- freestanding HfO2 membrane with (101) faces and 6 cation layers, derived from the tetragonal P42/nmc polymorph, reference cell for hkl: 3.6 × 3.6 × 5.2 Å, adsorbate loading per face: 2 H2O per 45 Å²: LDA on r2SCAN+rVV10 geometries (remark: not checked against measurements; it may have no barrier to the lower form; only metastable) energy above the monoclinic bulk (space group P21/c), with H2O referenced to the free molecule at 0 K 146.5 meV per cation